Calculated properties

crystal, symmetry, case, functional, calculated energy gap [eV], experimental value
Hf₂LiO₆Y, P4/mmm, -, HSE06@PBE, 4.47, -
Cs₂F₆FeLi, P3̄m1, cell parameters taken from Rb₂LiFeF₆, HSEsol, 4.92, -
Al₂In₄N₃PSb₂, Pm, -, DFT-PBE, 0.00, -
Al₆Ni₃PtRh₂, Pmm2, (100) plane strained biaxially by +1.5%, DFT-PBEsol, 0.00, -
HfS₃SeSn, P3m1, -, PBE+D3(BJ), 0.53, -
N₆TiZr₅, Pmmm, (001) plane strained biaxially by -1%, AM05, 0.00, -
4H-CSi, -, "ε = +1% along [0001], all other strain components zero", GW (G0W0@PBE), 3.05, "unstrained CSi (4H, P63mc): band gap 3.26 eV (below 5 K)"
AgF₆K₂Mn, Fm3̄m, -, DFT (LDA), 0.00, -